Computed values

LDA gives AgC2Se2O6F6 (space group P-1) an electronic density of states near the Fermi level (within about 0.4 eV) of 0.166 states/eV per atom.
HSE gives Fe8SbAs2P (space group Imm2) (remark: doubtful: the cell isn't fully relaxed) an electronic density of states near the Fermi level (within about 0.4 eV) of 0.311 states/eV per atom, a spin polarisation near the Fermi level of -20.70 %, a largest single-site spin moment (m_max) of 3.510 μ_B and a ΔH_mix relative to Fe₄SbAs (Imma) and Fe₄AsP (Imma) of 23.04 meV atom⁻¹.
GGA-PBEsol predicts that Y₆P₃TeS₂ (space group C2/m) has an electronic density of states near the Fermi level (within about 0.4 eV) of 0.330 states/eV per atom, a Voigt–Reuss–Hill shear modulus of 55.54 GPa, an isotropic Young's modulus in the Voigt–Reuss–Hill (VRH) scheme of 137.6 GPa, a maximum phonon frequency at Γ (simulation cell) of 350.9 cm⁻¹, a ΔH_mix relative to Y₂PTe (R-3m) and Y₂PS (R-3m) of 33.51 meV atom⁻¹ and a Hill-averaged Poisson ratio of 0.239.
r²SCAN predicts that CoPt5Cu6 (space group P-62m) has an electronic density of states near the Fermi level (within about 0.4 eV) of 0.517 states/eV per atom, a spin polarisation near the Fermi level of -24.05 % and a largest single-site spin moment (m_max) of 2.168 μ_B.
GGA-PBEsol gives Nb₄Ni₄SiGe₃ (space group I4mm) ([110] axis strained uniaxially by +0.75%) an electronic density of states near the Fermi level (within about 0.4 eV) of 0.719 states/eV per atom, an E_strain of 0.468 meV atom⁻¹ and a σ (uniaxial, tension positive) of 1.294 GPa.
MS-PBEl gives YScHf2Ag2 (space group P-1) an electronic density of states near the Fermi level (within about 0.4 eV) of 0.828 states/eV per atom.
r²SCAN gives Ti3C2N (space group Immm) an electronic density of states near the Fermi level (within about 0.4 eV) of 0.254 states/eV per atom.
BEEF-vdW gives SrCaLa₂Pd₄As₄ (space group C2/m) an electronic density of states near the Fermi level (within about 0.4 eV) of 0.397 states/eV per atom and a ΔH_mix relative to SrLaPd₂As₂ (P-3m1) and CaLaPd₂As₂ (P-3m1) of 4.215 meV atom⁻¹.
optB88-vdW predicts that La3Bi6SbAs2 (space group C2/m) (+1% biaxial strain in the (010) plane) has an electronic density of states near the Fermi level (within about 0.4 eV) of 0.602 states/eV per atom.
HSE predicts that Hf2TiCoV4Ge4 (space group Amm2) (at 5 GPa) has an electronic density of states near the Fermi level (within about 0.4 eV) of 0.457 states/eV per atom.
HSE12 predicts that LaPt2Zn2 (space group Fmmm) has an electronic density of states near the Fermi level (within about 0.4 eV) of 0.367 states/eV per atom.
HSE gives MgSn₂As₂ (space group C2/m) an electronic density of states near the Fermi level (within about 0.4 eV) of 0.231 states/eV per atom.
r2SCAN+rVV10 gives In₃CrNi₂O₆ (space group C2/m) an electronic density of states near the Fermi level (within about 0.4 eV) of 0.361 states/eV per atom, a spin polarisation near the Fermi level of 92.47 %, a largest single-site spin moment (m_max) of 2.287 μ_B and a ΔH_mix relative to InCrO₂ (R-3m) and InNiO₂ (R-3m) of -8.719 meV atom⁻¹.
HSE12s gives SrNiGe₃ (space group Fmm2) an electronic density of states near the Fermi level (within about 0.4 eV) of 0.273 states/eV per atom.
PBEsol+SOC predicts that Sr₃Fe₂PbO₉ (space group P-3m1) has an electronic density of states near the Fermi level (within about 0.4 eV) of 0.287 states/eV per atom, a largest single-site spin moment (m_max) of 2.942 μ_B and a largest magnitude of the atomic orbital moment μ_L of 0.020 μ_B.
LDA gives CaZnGa2Al (space group F222) an electronic density of states near the Fermi level (within about 0.4 eV) of 0.208 states/eV per atom.